DFT results

CH3CH(CH3)NH2 adsorbed on η2-CuAl(001) terminated by Al and Cu (axes b < c < a) / detailed balance with unit sticking on r2SCAN+rVV10//rev-vdW-DF2 (remark: the same calculation in rev-vdW-DF2 missed its lab check on binding energies) / base-10 logarithm of the desorption rate constant in s⁻¹ at 200 °C: 1.4 / base-10 logarithm of the desorption rate constant in s⁻¹ at 300 °C: 4.1 / base-10 logarithm of the desorption rate constant in s⁻¹ at 400 °C: 5.9
Al(N(CH3)2)2Cl on D023-ZrAl3(110), Al-terminated / detailed balance with unit sticking on rev-vdW-DF2 (remark: this method missed its lab check on binding energies) / base-10 logarithm of the desorption rate constant in s⁻¹ at 200 °C: -11.4 / base-10 logarithm of the desorption rate constant in s⁻¹ at 300 °C: -5.9 / base-10 logarithm of the desorption rate constant in s⁻¹ at 400 °C: -2.2
adsorbed CO on Rh(100) / detailed balance with unit sticking on RPBE//rev-vdW-DF2 (remark: the same calculation in rev-vdW-DF2 missed its lab check on binding energies) / base-10 logarithm of the desorption rate constant in s⁻¹ at 200 °C: -1.3 / base-10 logarithm of the desorption rate constant in s⁻¹ at 300 °C: 1.7 / base-10 logarithm of the desorption rate constant in s⁻¹ at 400 °C: 3.7